Simulation summary

| Compound | Symmetry | Method | Remark | Net moment [μB per atom] |
|---|---|---|---|---|
| CaCu4O3 | P-1 | r²SCAN | - | 0.00 |
| K4FeTe3 | C2/m | r²SCAN | - | 0.00 |
| CuBi | R-3 | DFT-LDA | - | 0.00 |
| TlCd3O(OH)4F3 | P1 | r2SCAN+rVV10 | - | 0.00 |
| SrPtAs2O5 | C2/c | r2SCAN+rVV10 | - | 0.00 |
| CoNi7 | Im-3m | r²SCAN | - | 0.79 |
| In2AlVO6 | P-6m2 | r²SCAN | the magnetic order is undecided | 0.20 |
| BeB2O4 | I-4 | r²SCAN | - | 0.00 |
| Nb5Si2 | Cmce | r²SCAN | - | 0.00 |
| NbCr2AlC2 | P6_3/mmc | r²SCAN | - | 0.64 |
| Cs3Bi2Cu3S6 | C2/m | r²SCAN | - | 0.00 |
| CaCoCrWSe6 | P-1 | r²SCAN | the magnetic order is undecided | 0.21 |
| VCr2C | Cmcm | r²SCAN | - | 0.00 |
| ScGe3N5 | Pnma | r²SCAN | - | 0.00 |
| ordered Sn0.375Ge0.625 | Pmn2_1 | r²SCAN | - | 0.00 |
| La2PdSiO6 | P21/c | r²SCAN | - | 0.00 |
| Sc3MgPtP5 | P-3m1 | r2SCAN+rVV10 | - | 0.00 |
| Ni2SiO5 | P-1 | r2SCAN+U | the magnetic order is undecided | 0.03 |
| ZnGaSi2P4 | C2 | r2SCAN+rVV10 | - | 0.00 |
| InAlSn3N4 | R3m | r2SCAN+rVV10 | - | 0.00 |
| Ca3O2 | Pmmn | r²SCAN | - | 0.00 |
| Cr4Si | R-3m | r²SCAN | - | 0.00 |
| Mg2TaN3 | Immm | B3LYP | - | 0.00 |
| Bi2NiO5 | Pbam | r2SCAN+U+rVV10 | - | 0.00 |